At the r2SCAN with HSE06 band edges level, a N dopant on a Se site in Zn$_3$GaAlSe$_6$ (#146) (Wyckoff 9b, (x, y, z) = (0.0, 0.34, 0.13)) (remark: further charges may be stable) shows a N$_{unpaired}$ (q = 0) of 1 and a N$_{unpaired}$ (q = -1) of 0.00.
At the HSE06 level, the Au$_3$F$_8$(1 0 -1) surface (#14) (terminated by F over AuF$_2$, F and Au, from the bulk band edges) shows an EA of 6.65 eV.
At the r2SCAN level, the Sr$_2$NF(2 1 0) surface (#227) (terminated by Sr over Sr$_2$N$_2$F$_2$) shows an energy of filled surface states above the top of the valence band of 0.12 eV, a bulk CBM minus lowest unoccupied surface-state energy of 0.67 eV and a mean of the two principal surface stresses (tension positive) of 0.0 N/m.
According to r2SCAN, NaIr2P2 (I4/mmm) has a heat of formation of -0.63 eV per atom.
At the r2SCAN level, the K$_2$HgO$_2$(1 1 0) surface (#139) (terminated by K$_2$HgO$_2$ over K$_2$HgO$_2$) shows a surface formation energy of 0.23 J/m^2.
At the r2SCAN with HSE06 band edges level, a native Cu interstitial in 2H-CuInO$_2$ (#194) (defect formation energy minimized over growth conditions) shows a midgap formation energy of 1.52 eV.
According to r2SCAN with HSE06 band edges, Hf vacancy in Hf3O3N2 (Cm) (site 2a at 0.72 0 0.87, in the growth that favours it most) has a midgap formation energy of 5.93 eV.
At the r2SCAN level, the YCu$_4$In(1 0 0) surface (#216) (terminated by half a plane of Y over 2 Cu) shows a surface formation energy of 1.58 J/m^2.
At the r2SCAN with HSE06 band edges level, F on S's site in TlTaS3 (Pnma) (site 4c at 0.25 0.25 0.79, in the growth that favours it most) shows a midgap formation energy of -0.18 eV.
According to HSE06, the VSbO$_5$(1 1 0) surface (#15) (terminated by O (out of VO) over V (out of VO) and O, from the bulk band edges) has an EA of 7.23 eV.
At the r2SCAN+rVV10 level, Sr2CuGa (R3m) shows a calculated VBM–CBM gap of 0.00 eV.
At the r2SCAN+rVV10 with HSE06 band edges level, N on S's site in TlBiS2 (R-3m) shows an acceptor level (0/-) above E$_v$ of 0.00 eV and an acceptor level (0/-) below E$_c$ of 0.83 eV.
At the HSE06 level, the (100) surface of Zn2Si2SbAs3 (C2) (ending in half a plane of SbAs over ZnSi, from the bulk band edges) shows an EA of 4.04 eV.
According to HSE06, a Si vacancy defect in Ca$_2$ZrTiSi$_2$O$_{10}$ (#2) (remark: further charges may be stable) has a transition level (4+/3+) above E$_v$ of 0.53 eV, a transition level (4+/3+) below E$_c$ of 4.48 eV, a triple donor level (3+/2+) above E$_v$ of 1.84 eV, a triple donor level (3+/2+) below E$_c$ of 3.18 eV, a transition level (2+/0) above E$_v$ of 2.02 eV and a transition level (2+/0) below E$_c$ of 3.00 eV.
At the HSE06 level, the Na$_3$POS$_3$(1 0 0) surface (#36) (terminated by Na over S, from the bulk band edges) shows an ionization potential (IP) of 5.98 eV.
At the r2SCAN level, the (110) surface of Ti4P3 (I-43d) (ending in half a plane of P over TiP) shows a mean of the two principal surface stresses (tension positive) of 1.2 N/m.